## ordered Cd$_{0.5}$Hg$_{0.5}$TlCl in P$\bar{4}$m2, tetragonal
vdW-DF3-opt1 results
remark: doubtful: it includes the strain energy of another functional's geometry
energy of mixing ΔE$_{mix}$ (reference states: HgTlCl and CdTlCl, both in space group P4/nmm): -5.797 meV per atom